First-principles data

crystal & space group & case & method & result \\
\hline
monoclinic CoPtSe$_{4}$ & #10 & sheet, 1 ML & GGA-PBEsol & work function 5.40 eV \\
rhombohedral Sn$_{5}$Si$_{2}$Ge$_{7}$ & #160 & neutral vacancy on the Ge sublattice (V$_{Ge}$) (site 4 of 7), vs. pure elements, 42 atoms/cell & r²SCAN & defect formation energy 1.30 eV \\
tetragonal ZrNi$_{5}$Al$_{4}$ & #123 & - & GGA-PBEsol & bulk modulus 167 GPa \\
TaW2Mo & Imm2 & - & MACE-MPA-0 (machine-learned potential) & volume 16.4 Å³/atom \\
monoclinic Sr$_{2}$Ir$_{2}$Sn & #15 & - & GGA-PBEsol & lowest optical phonon at the zone centre (negative if imaginary) 65.97 cm⁻¹ \\
WAl & P4/nmm & (001) surface, 11.6 Å film & r2SCAN+SOC & calculated band gap 0.00 eV \\
rhombohedral W$_{4}$MoS$_{10}$ & #160 & S-site As (As$_{S}$) (site 5 of 10), 1 of 30 replaced & r2SCAN+D3(BJ) & substitution energy 2.07 eV \\
trigonal Ti$_{3}$Ta$_{4}$NbC$_{4}$ & #156 & Nb-site Hf (Hf$_{Nb}$), 1 of 4 replaced & r²SCAN & lattice constant a 3.096 Å; lattice constant c 19.76 Å; mean distance from the doped site to its 3 nearest neighbours 2.253 Å; change in volume per atom 0.479 % \\